| Formula | Space group | Case | Functional | Calculated bandgap [eV] |
|---|---|---|---|---|
| GaNaSeTe | R3m | at the lattice parameters of InGaSeTe | rev-vdW-DF2 | 0.0 |
| S3SeSn2 | P3m1 | - | GGA-PBE | 0.0 |